Q: What does r2SCAN give for Y3Cu4Ge2Si2 (#71)?
A: The average QTAIM charge of Y is 1.66 e, the average QTAIM charge of Cu is -0.29 e, the average QTAIM charge of Ge is -1.21 e and the average QTAIM charge of Si is -0.69 e.

Q: What does r2SCAN give for Zr3FeRu2 (#123)?
A: The plasma energy ħω_p is 3.57 eV, the rms electron group velocity at EF is 4.72 ×10⁵ m/s, the λ × ρ0 is 20.6 ×10⁻¹⁶ Ω m², the smallest intraband plasma frequency is 2.80 eV, the max. plasma freq. is 3.91 eV and the resistivity scaling figure of merit ρλ for the best axis is 17.0 ×10⁻¹⁶ Ω m².